First-principles data

crystal; symmetry; case; functional; remark; result
NbWS2Te2; Cm; sheet, 2 layers; r2SCAN+rVV10; doubtful; work function 4.95 eV
SrHfSb2Te2; Pmm2; neutral Hf interstitial, under -0.75% of biaxial strain in the (100) plane (on the ordered crystal's own axes), 24-atom cell; PBEsol; doubtful; "net spin moment of the cell 0.432 μB; largest spin moment on one atom 0.053 μB"
RuCo3; No. 194; (0001) facet, thickness t = 4.0 Å; r2SCAN; -; "density of states within about 0.2 eV of the Fermi level 0.932 states/eV per atom; spin polarisation near the Fermi level -16.26 %; largest spin moment on one atom 1.914 μB"
AlGaAs2; No. 8; neutral missing As atom (V_{As}) (site 2 of 4), -0.8% equibiaxial strain in (100) ∥ {0001}_hex, supercell size: 32 atoms; PBE+D3(BJ); -; calculated gap between filled and empty levels 0.000 eV